Computed values

We ran the study of a defect in HSE06 (with r²SCAN+rVV10's lattice and size correction) on polonium replacing bismuth in orthorhombic Bi₂O₂(TeO₃) in Aem2 and found that its defect acceptor ionization energy EA − EV calculated with HSE06 is 2.68 eV, its HSE06-calculated depth ΔE of the deepest defect level from the closer of Ec and Ev is 0.61 eV and its HSE06 dopant donor ionization energy EC − ED is 0.61 eV.
We ran r²SCAN on MgZr63 in Im-3m (remark: the magnetic order is undecided) and found that its largest site-resolved magnetic moment is 0.33 μB, its μ0M is 0.01 T and its unsigned degree of spin polarisation at EF is 4 %.
We ran r²SCAN on a (001)-oriented surface of orthorhombic Ca₃Ni₄As₄ in Immm (slab: large) and found that its carbon adsorption energy calculated with the r²SCAN functional is 2.937 eV.
We ran r²SCAN with spin-orbit coupling, by independent particles and with the shift to HSE06's gap on tetragonal MgZrN₂ in I4₁/amd (gap: HSE06, wavelength: 589, thickness: 500) and found that its difference in optical absorption threshold between polarizations including spin-orbit interaction is 0.18 eV, its absorption coefficient at 589 nm with SOC is 0.04 per μm, its maximum theoretical photovoltaic efficiency of a 500 nm thick absorber layer including spin-orbit coupling is 6.9 % and its IPA optical dielectric constant including spin-orbit interaction is 7.38.
We ran r²SCAN on Heusler Co₂HfGa and found that its root mean square Fermi velocity is 5.71 10⁵ m/s, its intraband plasma frequency for a-axis polarisation is 3.87 eV, its intraband plasma frequency for b-axis polarisation is 3.87 eV and its plasma frequency for light polarized along c is 3.87 eV.
When orthorhombic LiTa₂N₃ in Immm is calculated with r²SCAN, the rigidity modulus is 185 GPa and the modulus of elasticity is 452 GPa.
We ran r²SCAN+rVV10 on a (101̄1)-oriented surface of hexagonal BiInO₂ in P6₃/mmc and found that its work function is 4.54 eV.
When a (011)-oriented surface of monoclinic CrFeAs₄ in P2/m is calculated with r²SCAN, the adsorption energy of intact NH₃ (r²SCAN) is -1.12 eV.
We ran r²SCAN on orthorhombic MgVO₃ in Cmcm (bands: r2scan) and found that its frontier d-electron bandwidth W is 0.75 eV, its t_max (frontier d bands) is 0.125 eV and its variation in orbital energy among the frontier d orbitals is 0.00 eV.
We ran r²SCAN+U+rVV10 on tetragonal Rb₃FeCl₅ in I422 and found that its rigidity modulus is 10 GPa and its modulus of elasticity is 26 GPa.
When a (0001)-oriented surface of rhombohedral Ni₆ZnGa₈ in R3̄ (slab: large) is calculated with BEEF-vdW, on RPBE's structures, the E_ads(H) from BEEF-vdW is -0.03 eV, the E_ads of CO (BEEF-vdW) is -0.83 eV and the ΔE_H* − ΔE_CO* (BEEF-vdW) is 0.80 eV.
We ran RPBE on orthorhombic OsSi₂ in Cmce (slab: large) and found that its CO adsorption energy (RPBE) is -1.24 eV.